{"formula": "FeNiRh2", "sg": "I-4m2", "xc": "r²SCAN", "average volume per atom [Å³ per atom]": 12.8}
{"formula": "trigonal CeGaBr", "sg": "#164", "xc": "HSE", "calculated bandgap [eV]": 0.12}
{"formula": "trigonal Ba₃Si₆O₉N₄", "sg": "#143", "xc": "r²SCAN", "electron density-of-states effective mass [m₀]": 0.45, "Nc at 300 K [cm^-3]": 7.5e+18, "energy separation between the two lowest conduction bands [eV]": 0.93, "hole effective mass [m₀]": 6.5, "DOS effective mass m*_DOS (holes) [m₀]": 11, "Nv at 300 K [cm^-3]": 8.8e+20}
{"formula": "elpasolite Cs₂NaErBr₆", "xc": "r²SCAN+rVV10", "heat of formation [eV per atom]": -2.11}
{"formula": "triclinic C₁₀H₁₆Li₄N₂O₁₀", "sg": "#2", "xc": "r²SCAN+rVV10", "electron density-of-states effective mass [m₀]": 14, "Nc at 300 K [cm^-3]": 1.3e+21, "energy separation between the two lowest conduction bands [eV]": 0.08, "hole effective mass [m₀]": 16, "DOS effective mass m*_DOS (holes) [m₀]": 13, "Nv at 300 K [cm^-3]": 1.2e+21}
{"formula": "ZrTiIr2Bi2", "sg": "Pm", "xc": "r²SCAN with spin–orbit coupling", "r2SCAN-calculated gap including spin-orbit effects [eV]": 0.64}
{"formula": "Hf6MnSn2", "sg": "P-62m", "xc": "r²SCAN", "average Bader volume of Hf [Å3]": 18.1, "average Bader volume of Mn [Å3]": 22.0, "average Bader volume of Sn [Å3]": 29.7}
{"formula": "La2NiCu3Sb4", "sg": "P-4m2", "xc": "r²SCAN", "width of the hyperbolic frequency range [eV]": 0.00, "average interband contribution to Im(ε) in the 800–2500 nm range": 27}
{"formula": "TlCd2InCl8", "sg": "C2/m", "xc": "HSE", "calculated bandgap [eV]": 3.59}
{"formula": "tetragonal Y₄Ru₃In", "sg": "#123", "xc": "r²SCAN", "width of the hyperbolic frequency range [eV]": 0.00, "average interband contribution to Im(ε) in the 800–2500 nm range": 31}
{"formula": "rhombohedral Sn₄Sb₂P", "sg": "#166", "xc": "r²SCAN+rVV10", "average volume per atom [Å³ per atom]": 27.0}
{"formula": "monoclinic SbBO₃", "sg": "#9", "xc": "r²SCAN+rVV10", "C46 [GPa]": 2.5}
{"formula": "rhombohedral Ni₂CoTeO₆", "sg": "#146", "xc": "r²SCAN+U", "largest local spin moment inside an integration sphere [μB]": 2.59}
{"formula": "monoclinic Na₃NpBr₆", "sg": "#14", "xc": "r²SCAN+U", "Np local moment [μB]": 3.77}
{"formula": "monoclinic Mg₃AsP", "sg": "#11", "xc": "r²SCAN+rVV10", "4s orbital population per As atom (occupied states)": 1.8, "occupied As 4s band centre relative to the VBM [eV]": -10.43, "4p orbital population per As atom (occupied states)": 5.0, "occupied As 4p band centre relative to the VBM [eV]": -2.29, "3p orbital population per P atom (occupied states)": 5.0, "occupied P 3p band centre relative to the VBM [eV]": -1.49}
{"formula": "tetragonal Rb₂GeBr₂F₄", "sg": "#139", "xc": "r²SCAN+rVV10", "Ge quadrupolar coupling constant CQ (absolute value) [MHz]": 29.0, "position of the highest-frequency peak in the germanium NQR spectrum [MHz]": 4.83, "principal component of the electric field gradient at the bromine site [×10²¹ V/m²]": 32.4, "η of the EFG at Br": 0.00, "Br quadrupolar coupling constant CQ (absolute value) [MHz]": 242, "position of the highest-frequency peak in the bromine NQR spectrum [MHz]": 121}
{"formula": "monoclinic La₃Cu₂Ga₄", "sg": "#8", "xc": "r²SCAN", "average volume per atom [Å³ per atom]": 21.9}
{"formula": "orthorhombic NiPd₃Zn₂", "sg": "#65", "xc": "r²SCAN", "first-neighbor distance r(Ni–Pd) [angstrom]": 2.57, "first-neighbor distance r(Pd–Zn) [angstrom]": 2.59}
{"formula": "orthorhombic NbRh₆Zn₅", "sg": "#65", "xc": "r²SCAN", "CIELAB lightness L*": 78, "CIELAB red-green coordinate a*": 0.00, "CIELAB b*": -3, "C*ab": 3}
{"formula": "6R-TaSe2", "sg": "R3m", "xc": "r²SCAN+rVV10", "bulk modulus [GPa]": 46, "measured": "TaSe2 (phase not stated): bulk modulus = 44 GPa"}
{"formula": "Sr2Au7Zn", "sg": "P-4m2", "xc": "r²SCAN", "average volume per atom [Å³ per atom]": 22.2}
{"formula": "Au2SeBr3", "sg": "P-1", "xc": "r²SCAN+rVV10", "DOS effective mass m*_DOS (holes) [m₀]": 1.7, "Nv at 300 K [cm^-3]": 5.4e+19, "energy separation between the two highest valence bands [eV]": 0.07}
{"formula": "monoclinic RaCeBr₄", "sg": "#15", "xc": "r²SCAN+U", "heat of formation [eV per atom]": -2.29}
{"formula": "tetragonal BeIn₂Cl₄", "sg": "#121", "xc": "r²SCAN with spin–orbit coupling", "r2SCAN-calculated gap including spin-orbit effects [eV]": 0.38}